Calculations on a Cu-for-Ge substitution in tetragonal GeO$_2$ (charge -2, spin 1/2, about C2h symmetry, nucleus: Ge with 6 O at 1.83 to 1.96 Å, 3.38 Å from the atom with the most spin, mean of 2 alike) with DD-PBE0 on HSE06 geometries (remark: the sign means little, as η is near 1) yield a ⁷³Ge NQCC (eQV_zz/h) of -9.94 MHz.
Calculations on a Ge–C defect pair (Ge$_{\mathrm{C}}$–C$_{\mathrm{i}}$) in cubic diamond (C) (charge -1, spin 1/2, about Cs symmetry, nucleus: Ge with 5 C at 1.80 to 2.08 Å, part of the defect, 2.43 Å from the atom with the most spin) with r2SCAN on HSE06 geometries yield a ⁷³Ge NQCC (eQV_zz/h) of 24.4 MHz and a N↑ − N↓ in the atom's Voronoi cell of 0.003 electrons.
With DD-PBE0 on HSE06 geometries, we obtain for a C–Ge defect pair (C$_{\mathrm{Si}}$–Ge$_{\mathrm{Si}}$) in beta-Si$_3$N$_4$ (P6$_3$/m) (charge -1, spin 1/2, about C1 symmetry, nucleus: Ge with 4 N at 1.81 to 1.88 Å, part of the defect, 3.02 Å from the atom with the most spin) a ⁷³Ge NQCC (eQV_zz/h) of 17.1 MHz and a N↑ − N↓ in the atom's Voronoi cell of 0.043 electrons.